Q: What does ωB97X-D3(BJ) give for the gas-phase protolysis Cu(acac)2 + CH3CH(CH3)OH → Cu(CH3CH(CH3)O)(acac) + Hacac (Hacac: acetylacetone (enol), acac: acetylacetonate)?
A: The Cu–O bond distance (reacting bond, first reactant) is 1.92 Å, the Mayer bond order (MBO) of the reactive Cu–O bond in the first reactant is 1.16, the Hirshfeld charge of Cu in the first reactant is 0.65 e, the separation between the H and O atoms of the second reactant's reacting bond is 0.96 Å and the second-reactant Mayer bond order for the H–O bond that undergoes reaction is 0.98.